Calculated properties

Sr5Sn4 (space group C2/m) by r2SCAN -> real part of the dielectric function at 633 nm 7.7, imaginary part of the dielectric constant at a wavelength of 633 nm 17